Computed values

[r²SCAN+U] La2NiO4 [P42/ncm]: density = 6.95 g/cc, energy relative to competing phases = 10 meV atom⁻¹ [measured: La2NiO4 (Fmmm): density = 7.02 g/cm³ (powder, 298 K, from literature cell parameters, X-ray density)]
[r2SCAN meta-GGA] BaCa5YBi2AlO6 [Cmcm]: volume per atom = 21.2 Å3/atom
[r2SCAN meta-GGA] Ba2CdSeO6 [Fm-3m]: magnetic moment per atom = 0.00 μB per atom
[r²SCAN+rVV10] Nb2PdSe6 [P21/c]: incompressibility = 38 GPa
[r2SCAN meta-GGA] W2Pt2C [P63/mmc]: E_form = -0.18 eV/atom
[DFT (PBEsol)] rock-salt scandium(III) nitride [Fm-3m]: rigidity modulus = 167 GPa, tensile modulus = 398 GPa
[r²SCAN+rVV10] Sr3As4Te3 [P2/c]: density = 4.96 g/cc, energy relative to competing phases = 23 meV atom⁻¹, crystal binding energy relative to isolated atoms = 3.76 eV/atom
[r2SCAN meta-GGA] GeO2 [Pbcn]: rigidity modulus = 153 GPa, tensile modulus = 381 GPa [measured: GeO2 (amorphous): Young's modulus = 43 GPa; GeO2 (rutile structure, P42/mnm): shear modulus = 150.8 GPa (298 K, isotropic average)]
[r2SCAN meta-GGA] strontium chromite [P4/mmm], (103) slab: vacuum work function = 4.46 eV
[HSE06 with spin-orbit coupling] Cs2Sn2O3 [I213]: calculated band-gap energy = 2.12 eV
[r²SCAN+rVV10] ZnCrF7 [Imma] (remark: the magnetic order is undecided): maximum local magnetic moment = 0.85 Bohr magnetons, magnetization = 0.10 T, energy of the lowest non-ferromagnetic order relative to the ferromagnetic state = 3 meV per magnetic atom
[r²SCAN+U] Ba4Mn4CrO3(PO4)(P2O7)3 [P1]: volume per atom = 13.4 Å3/atom